First-principles data

Q: What does rev-vdW-DF2 give for a single Ca atom adsorbed on a suspended 2H-WSe2 monolayer (remark: not checked against measurements)?
A: The formation energy when neutral (from fcc Ca) is 0.97 eV.